Q: What does r2SCAN ΔSCF on r2SCAN+rVV10 geometries give for a surface Si atom (bonded to Si and 2 Ge, and to Ru of the adsorbate; 0.4 Å below the adsorbate-free surface's top heavy atom) beside intact adsorbed Ru(EtCp)2 on (100)-oriented Si0.5Ge0.5 with a bare surface (tilted dimers, p(2×2) superstructure) (coverage = 0.82/nm2) (remark: its lab check passed, but had no case like this; one random arrangement of the alloy; partly dissociated, with a bond stretched by over 18%)?
A: The EB(Si 2p3/2) (adsorbate-free surface E_vac = 0, calibrated to one experimental line) is 104.15 eV, the silicon 2p3/2 core-electron binding energy shift (ΔCEBE) from the same level in the substrate is -0.06 eV, the initial-state component of the Si 2p3/2 binding energy shift with respect to the substrate line is 0.13 eV and the Si 2p3/2 XPS shift due to final-state effects, measured from the substrate's own peak is -0.19 eV.

Task: estimate the HSE06 ΔSCF on r2SCAN+rVV10 geometries result for a Si atom (bonded to 2 H and N, and to 2 O of the surface) of intact adsorbed SiH3(NEt2) on hydroxylated monoclinic HfO2(-111) surface (2.3 terminal OH/nm², 2.3 bridging OH/nm²) (coverage = 0.76/nm2) (remark: its lab check passed, but had no case like this).
Answer: EB(Si 2p3/2) (adsorbate-free surface E_vac = 0, calibrated to one experimental line) 106.31 eV

Task: estimate the PBEsol ΔSCF on r2SCAN+rVV10 geometries result for a surface Si atom (bonded to 3 Ni, and to N of the adsorbate; 0.3 Å above the adsorbate-free surface's top heavy atom) beside intact adsorbed Ta(NtBu)(NEt2)3 on clean NiSi(010) (Pnma setting, b the shortest axis) (coverage = 0.44/nm2) (remark: its lab check passed, but had no case like this; the thin slab distorts; the surface is metastable, as it has a lower form).
Answer: Si 2p3/2 BE (vs. EF, one-point calibration to experiment) 100.16 eV and silicon 2p3/2 core-electron binding energy shift (ΔCEBE) from the same level in the substrate 0.40 eV

Task: estimate the r2SCAN ΔSCF on r2SCAN+rVV10 geometries result for a surface Si atom (bonded to 3 Si, and to Cl of the adsorbate; 1.2 Å below the adsorbate-free surface's top heavy atom) beside reacted ZrCl4 (split into Cl3Zr (on Si) and Cl (on Si)) on bare Si(111) reconstructed 2×2 with adatoms and rest atoms (coverage = 0.65/nm2) (remark: its lab check passed, but had no case like this; the real surface's full reconstruction is left out; other products may be lower).
Answer: EB(Si 2p3/2) (adsorbate-free surface E_vac = 0, calibrated to one experimental line) 105.00 eV, silicon 2p3/2 core-electron binding energy shift (ΔCEBE) from the same level in the substrate 0.92 eV, initial-state component of the Si 2p3/2 binding energy shift with respect to the substrate line 0.66 eV and Si 2p3/2 XPS shift due to final-state effects, measured from the substrate's own peak 0.26 eV

Task: estimate the r2SCAN ΔSCF on r2SCAN+rVV10 geometries result for a Si atom (bonded to 4 Cl) of intact adsorbed SiCl4 on clean β-Si3N4(10-10) slab (coverage = 0.76/nm2) (remark: its lab check passed, but had no case like this; at best metastable, as a reacted form is lower; less sure, as electrons probably drifted into a level that the hole pulls down).
Answer: EB(Si 2p3/2) (adsorbate-free surface E_vac = 0, calibrated to one experimental line) 110.17 eV, silicon 2p3/2 core-electron binding energy shift (ΔCEBE) from the same level in the substrate 2.78 eV and Si 2p3/2 XPS shift due to final-state effects, measured from the substrate's own peak 0.06 eV

Q: What does RPBE ΔSCF on r2SCAN+rVV10 geometries give for a surface Si atom (bonded to 3 Co and 3 Si, and to Br of the adsorbate; 0.1 Å below the adsorbate-free surface's top heavy atom; one of 2 alike) beside reacted SiBr4 (split into Br2Si (on Co and Si) and 2 × Br (on Co and Si)) on clean Si-Co-Si trilayer-terminated CoSi2(111) (coverage = 0.91/nm2) (remark: its lab check passed, but had no case like this; other products may be lower)?
A: The Si 2p3/2 BE (vs. EF, one-point calibration to experiment) is 99.46 eV and the silicon 2p3/2 core-electron binding energy shift (ΔCEBE) from the same level in the substrate is -0.04 eV.

Task: estimate the r2SCAN ΔSCF on r2SCAN+rVV10 geometries result for a Si atom (bonded to 3 H and Si) of intact adsorbed Si2H6 on ZrO2(-111) (monoclinic, hydroxylated, bridging OH at 4.5 nm⁻²) (coverage = 0.75/nm2) (remark: its lab check passed, but had no case like this; a bond of the surface opens).
Answer: EB(Si 2p3/2) (adsorbate-free surface E_vac = 0, calibrated to one experimental line) 104.20 eV

Task: estimate the HSE06 ΔSCF on r2SCAN+rVV10 geometries result for a Si atom (in C3H9Si; bonded to 3 C, and to O of the surface) of reacted SiMe3(NMe2) (split into C3H9Si (on O) and C3H9N (with CH3 from the slab, with no bond to the surface)) on α-cristobalite SiO2(101) with a surface OCH3 density of 4.9 nm⁻² (coverage = 0.61/nm2) (remark: its lab check passed, but had no case like this; other products may be lower).
Answer: EB(Si 2p3/2) (adsorbate-free surface E_vac = 0, calibrated to one experimental line) 105.55 eV and silicon 2p3/2 core-electron binding energy shift (ΔCEBE) from the same level in the substrate -2.07 eV

Task: estimate the PBEsol ΔSCF on r2SCAN+rVV10 geometries result for a Si atom (in Cl2HSi; bonded to H and 2 Cl, and to N of the surface) of reacted SiHCl3 (split into Cl2HSi (on Ga and N) and Cl (on Ga)) on pristine GaN(10-10) (coverage = 1.01/nm2) (remark: its lab check passed, but had no case like this; other products may be lower).
Answer: EB(Si 2p3/2) (adsorbate-free surface E_vac = 0, calibrated to one experimental line) 107.38 eV

Task: estimate the PBEsol ΔSCF on r2SCAN+rVV10 geometries result for a Si atom (in C2H6ClSi; bonded to 2 C and Cl, and to O of the surface) of reacted SiMe2Cl2 (split into C2H6ClSi (on Ir and O) and Cl (on Ir)) on Ir(111) with a quarter monolayer of O adsorbed at fcc hollows in a (2×2) pattern (coverage = 0.98/nm2) (remark: its lab check passed, but had no case like this; other products may be lower).
Answer: Si 2p3/2 BE (vs. EF, one-point calibration to experiment) 100.62 eV

Task: estimate the r2SCAN ΔSCF on r2SCAN+rVV10 geometries result for a Si atom (in C4H13N2Si; bonded to H and 2 N, and to O of the surface) of the adsorbed product of the step O-H* + SiH(NMe2)3 → O-SiH(NMe2)2* + HNMe2 on hydroxylated hexagonal (wurtzite) ZnO(10-10) with terminal OH at 3.0, bridging OH at 3.0 and H2O at 3.0 per nm² (coverage = 0.75/nm2) (remark: its lab check passed, but had no case like this; the product may have lower forms).
Answer: EB(Si 2p3/2) (adsorbate-free surface E_vac = 0, calibrated to one experimental line) 105.73 eV